Computed values

At the DFT-LDA level, RP Ca4Ti3O10 (at zero stress) (remark: not checked against measurements; the Ruddlesden-Popper cell can't hold tilts that may lower it) shows an energy relative to 3 perovskite CaTiO3 + 1 rock-salt CaO of 161.5 meV per formula unit.